DFT results

Q: What does rev-vdW-DF2 give for the reaction Ni(tmeda)Cl2(g) + 6 SiH3Cl(g) → NiSi2(s) + tmeda(g) + 4 SiH2Cl2(g) + 5 H2(g) (tmeda: tetramethylethylenediamine) (remark: this method missed its lab check, putting depositions too far uphill)?
A: The electronic contribution to the reaction energy is -2.62 eV, the Gibbs reaction energy at 200 °C, all gases at 1 bar each is -4.47 eV, the Gibbs reaction energy at 300 °C, all gases at 1 bar each is -4.80 eV and the Gibbs reaction energy at 400 °C, all gases at 1 bar each is -5.14 eV.

Task: estimate the optB88-vdW//rev-vdW-DF2 result for the reaction TiCpCl3(g) + 3/2 Si2H6(g) → TiSi2(s) + CpH(g) + SiCl2(g) + 7/2 H2(g) + HCl(g) (remark: this method missed its lab check, putting depositions too far uphill).
Answer: electronic contribution to the reaction energy 2.94 eV, Gibbs reaction energy at 200 °C, all gases at 1 bar each 0.54 eV, Gibbs reaction energy at 300 °C, all gases at 1 bar each 0.09 eV and Gibbs reaction energy at 400 °C, all gases at 1 bar each -0.37 eV

Q: What does RPBE//rev-vdW-DF2 give for the reaction W((CH3)3CN)2(N(CH3)2)2(g) + 3 SiH2I2(g) → WSi2(s) + 2 CH3C(CH2)CH3(g) + 2 CH3NCH2(g) + SiI2(g) + 2 NH3(g) + 4 HI(g) (remark: this method missed its lab check, putting depositions too far uphill)?
A: The electronic contribution to the reaction energy is 4.11 eV, the Gibbs reaction energy at 200 °C, all gases at 1 bar each is -1.14 eV, the Gibbs reaction energy at 300 °C, all gases at 1 bar each is -2.15 eV and the Gibbs reaction energy at 400 °C, all gases at 1 bar each is -3.15 eV.

Task: estimate the r²SCAN+rVV10//rev-vdW-DF2 result for the reaction NiCp(NO)(g) + 2 AlI3(g) + 4 H2(g) → NiAl(s) + AlCp(g) + 1/2 N2(g) + H2O(g) + 6 HI(g) (remark: this method missed its lab check, putting depositions too far uphill).
Answer: electronic contribution to the reaction energy 2.69 eV, Gibbs reaction energy at 200 °C, all gases at 1 bar each 1.53 eV, Gibbs reaction energy at 300 °C, all gases at 1 bar each 1.29 eV and Gibbs reaction energy at 400 °C, all gases at 1 bar each 1.05 eV

Task: estimate the rev-vdW-DF2 result for the reaction Ru(cymene)(chd)(g) + O2(g) → Ru(s) + cyclo[C(C(CH2)(CH3))CHCHC(CH3)CHCH](g) + C6H6(g) + 2 H2O(g) (chd: 1,3-cyclohexadiene, cymene: p-cymene) (remark: this method missed its lab check, putting depositions too far uphill).
Answer: electronic contribution to the reaction energy -4.41 eV, Gibbs reaction energy at 200 °C, all gases at 1 bar each -6.13 eV, Gibbs reaction energy at 300 °C, all gases at 1 bar each -6.47 eV and Gibbs reaction energy at 400 °C, all gases at 1 bar each -6.81 eV

Q: What does optB88-vdW//rev-vdW-DF2 give for the reaction MoCp2Cl2(g) + 10/3 N2O(g) → Mo(s) + 4/3 CpH(g) + 10/3 CO(g) + 10/3 N2(g) + 2 HCl(g) (remark: this method missed its lab check, putting depositions too far uphill)?
A: The electronic contribution to the reaction energy is -3.04 eV, the Gibbs reaction energy at 200 °C, all gases at 1 bar each is -7.98 eV, the Gibbs reaction energy at 300 °C, all gases at 1 bar each is -8.88 eV and the Gibbs reaction energy at 400 °C, all gases at 1 bar each is -9.78 eV.

Q: What does optB88-vdW//rev-vdW-DF2 give for the reaction Sc(Me-amd)Cp2(g) + SiH3CH3(g) → ScSi(s) + 5/2 CpH(g) + 3/2 HCN(g) + 9/4 H2(g) + 1/4 N2(g) + CH4(g) (Me-amd: N,N'-dimethylacetamidinate) (remark: this method missed its lab check, putting depositions too far uphill)?
A: The electronic contribution to the reaction energy is 5.74 eV, the Gibbs reaction energy at 200 °C, all gases at 1 bar each is 1.67 eV, the Gibbs reaction energy at 300 °C, all gases at 1 bar each is 0.93 eV and the Gibbs reaction energy at 400 °C, all gases at 1 bar each is 0.20 eV.

Q: What does RPBE//rev-vdW-DF2 give for the reaction 1/2 [RuF5]2(g) + 7/4 Si2H6(g) → RuSi(s) + 5/2 SiH2F2(g) + 11/4 H2(g) (remark: this method missed its lab check, putting depositions too far uphill)?
A: The electronic contribution to the reaction energy is -10.51 eV, the Gibbs reaction energy at 200 °C, all gases at 1 bar each is -12.25 eV, the Gibbs reaction energy at 300 °C, all gases at 1 bar each is -12.59 eV and the Gibbs reaction energy at 400 °C, all gases at 1 bar each is -12.93 eV.

Task: estimate the RPBE//rev-vdW-DF2 result for the reaction Ni(EtCp)2(g) + 7 N2H4(g) → Ni(s) + 14 HCN(g) + 16 H2(g) (remark: this method missed its lab check, putting depositions too far uphill).
Answer: electronic contribution to the reaction energy 13.71 eV, Gibbs reaction energy at 200 °C, all gases at 1 bar each -5.34 eV, Gibbs reaction energy at 300 °C, all gases at 1 bar each -8.39 eV and Gibbs reaction energy at 400 °C, all gases at 1 bar each -11.49 eV

Q: What does rev-vdW-DF2 give for the reaction Mo((CH3)3CN)2(N(CH3)2)2(g) + 2 SiH4(g) → MoSi2(s) + 2 CH3C(CH2)CH3(g) + 2 CH3NCH2(g) + 6 H2(g) + N2(g) (remark: this method missed its lab check, putting depositions too far uphill)?
A: The electronic contribution to the reaction energy is 2.15 eV, the Gibbs reaction energy at 200 °C, all gases at 1 bar each is -3.83 eV, the Gibbs reaction energy at 300 °C, all gases at 1 bar each is -4.90 eV and the Gibbs reaction energy at 400 °C, all gases at 1 bar each is -5.98 eV.

Q: What does rev-vdW-DF2 give for the reaction Ir(C2H4)2(acac)(g) + 14 HCOOH(g) → Ir(s) + 23 CO(g) + 29/2 H2(g) + 7 H2O(g) (acac: acetylacetonate) (remark: this method missed its lab check, putting depositions too far uphill)?
A: The electronic contribution to the reaction energy is 25.22 eV, the Gibbs reaction energy at 200 °C, all gases at 1 bar each is 1.19 eV, the Gibbs reaction energy at 300 °C, all gases at 1 bar each is -2.93 eV and the Gibbs reaction energy at 400 °C, all gases at 1 bar each is -7.07 eV.

Q: What does RPBE//rev-vdW-DF2 give for the reaction Cu(hfac)(cod)(g) + 1/2 SiH(CH3)3(g) → Cu(s) + 1/2 Si(CH3)3(OC(CF3)(CHC(CF3)(O)))(g) + 1/2 Hhfac(g) + cod(g) (Hhfac: hexafluoroacetylacetone (enol), cod: 1,5-cyclooctadiene, hfac: hexafluoroacetylacetonate) (remark: this method missed its lab check, putting depositions too far uphill)?
A: The electronic contribution to the reaction energy is -0.37 eV, the Gibbs reaction energy at 200 °C, all gases at 1 bar each is -0.83 eV, the Gibbs reaction energy at 300 °C, all gases at 1 bar each is -0.93 eV and the Gibbs reaction energy at 400 °C, all gases at 1 bar each is -1.02 eV.

Task: estimate the optB88-vdW//rev-vdW-DF2 result for the reaction 13 Al(C2H5)3(g) + 5 Ni(CH2CHCH2)2(g) → Ni5Al3(s) + 10 Al(CH2CHCH2)(C2H5)2(g) + 19/2 C2H4(g) + 19/2 C2H6(g) (remark: this method missed its lab check, putting depositions too far uphill).
Answer: electronic contribution to the reaction energy -7.37 eV, Gibbs reaction energy at 200 °C, all gases at 1 bar each -13.68 eV, Gibbs reaction energy at 300 °C, all gases at 1 bar each -14.96 eV and Gibbs reaction energy at 400 °C, all gases at 1 bar each -16.18 eV

Task: estimate the r²SCAN+rVV10//rev-vdW-DF2 result for the reaction CoCp2(g) + 10 H2O2(g) → Co(s) + 10 CO2(g) + 15 H2(g) (remark: this method missed its lab check, putting depositions too far uphill).
Answer: electronic contribution to the reaction energy -26.85 eV, Gibbs reaction energy at 200 °C, all gases at 1 bar each -37.27 eV, Gibbs reaction energy at 300 °C, all gases at 1 bar each -38.87 eV and Gibbs reaction energy at 400 °C, all gases at 1 bar each -40.48 eV

Q: What does r²SCAN+rVV10//rev-vdW-DF2 give for the reaction ZrF4(g) + 4/3 Si3H8(g) → ZrSi2(s) + 2 SiF2(g) + 16/3 H2(g) (remark: this method missed its lab check, putting depositions too far uphill)?
A: The electronic contribution to the reaction energy is 2.22 eV, the Gibbs reaction energy at 200 °C, all gases at 1 bar each is -0.63 eV, the Gibbs reaction energy at 300 °C, all gases at 1 bar each is -1.16 eV and the Gibbs reaction energy at 400 °C, all gases at 1 bar each is -1.69 eV.

Q: What does RPBE//rev-vdW-DF2 give for the reaction HfCl4(g) + 3/2 (CH3)3CNH2(g) → HfN(s) + CH3C(CH2)CH3(g) + 1/2 CH3C(CH3)NH(g) + 1/4 C2H4(g) + 4 HCl(g) (remark: this method missed its lab check, putting depositions too far uphill)?
A: The electronic contribution to the reaction energy is 4.46 eV, the Gibbs reaction energy at 200 °C, all gases at 1 bar each is 1.82 eV, the Gibbs reaction energy at 300 °C, all gases at 1 bar each is 1.37 eV and the Gibbs reaction energy at 400 °C, all gases at 1 bar each is 0.93 eV.